Computed values

rhombohedral GaSbSe₂Te in #160, 2D sheet, number of layers: 1 by PBE+D3(BJ) => mean distance to the nearest neighbour 2.728 Å, height between the outermost atoms 6.769 Å, lattice constant a 3.940 Å
ZrPtSe3Te in Cm, sheet, 2 layers by PBE+D3(BJ) => mean distance to the nearest neighbour 2.586 Å, height between the outermost atoms 9.770 Å, mean spacing of the layers 6.221 Å
tetragonal Hg₅Se₄Te(100) slab in #119, 4.4 Å thick film by DFT (PBEsol) => mean distance to the nearest neighbour 2.602 Å, distance between the film's outermost nuclei 3.115 Å, shortest distance between two atoms 2.575 Å
C54 TiSi₂(100) slab, 4.8 Å thick film by DFT (PBE) => mean distance to the nearest neighbour 2.461 Å, distance between the film's outermost nuclei 3.467 Å, shortest distance between two atoms 2.438 Å
Cd3Zn2Se4Te in Cm, (010) surface, 6.5 Å film by DFT (PBE) => mean distance to the nearest neighbour 2.545 Å, distance between the film's outermost nuclei 4.816 Å, shortest distance between two atoms 2.414 Å
rhombohedral Li₂NbBiO₆(11-20) slab in #148, 7.9 Å thick film by DFT (PBE) => mean distance to the nearest neighbour 1.948 Å, distance between the film's outermost nuclei 7.243 Å, shortest distance between two atoms 1.772 Å
monoclinic CaBrCl(110) slab in #10, 14.2 Å thick film by r2SCAN meta-GGA => mean distance to the nearest neighbour 2.754 Å, distance between the film's outermost nuclei 12.90 Å, shortest distance between two atoms 2.649 Å
orthorhombic MoSeTe in #62, 2D sheet, 2L by r²SCAN+D3(BJ) => mean distance to the nearest neighbour 2.589 Å, height between the outermost atoms 10.71 Å, mean spacing of the layers 6.960 Å
trigonal PdTe₂(10-10) slab in #164, 3.5 Å thick film by DFT (PBEsol) => mean distance to the nearest neighbour 2.617 Å, distance between the film's outermost nuclei 1.705 Å, shortest distance between two atoms 2.617 Å
trigonal AgIn(11-20) slab in #156, 8.2 Å thick film by DFT (PBE) => mean distance to the nearest neighbour 2.878 Å, distance between the film's outermost nuclei 6.735 Å, shortest distance between two atoms 2.778 Å
rhombohedral PbCdSeTe(11-20) slab in #160, 4.4 Å thick film by DFT (PBE) => mean distance to the nearest neighbour 2.705 Å, distance between the film's outermost nuclei 2.780 Å, shortest distance between two atoms 2.600 Å
trigonal Ge₃C(11-20) slab in #156, 7.1 Å thick film by DFT-LDA => mean distance to the nearest neighbour 2.062 Å, distance between the film's outermost nuclei 6.812 Å, shortest distance between two atoms 1.892 Å